crystal, space group, method, thin-film extinction coefficient (k) at λ = 633 nm, refractive index n of the film at 633 nm
Sc2GeTe4, "C2/m, no. 12", "r²SCAN+rVV10 with the gap of HSE06, with independent particles", 1.02, 5.34